First-principles data

An H atom (of a hydroxyl; nearest O at 0.989 and 1.73 Å; its O has Ga at 1.87 Å (which has 4 O), Zn at 2.00 Å (4 O)) at interstitial H (charge +1; as a hydroxyl; nearest metals Ga at 2.3 Å, Zn at 2.4 Å, Zn at 2.5 Å, Ga at 2.6 Å and Zn at 3.2 Å) in amorphous InGaZnO4 generated with a cooling rate of 3 K/ps was studied in LAK on r2SCAN geometries (remark: such values missed their lab check, which had only other elements; a learned potential made the glass), where its quadrupolar coupling C_Q(²H) equals 0.218 MHz and its EFG asymmetry parameter η equals 0.09.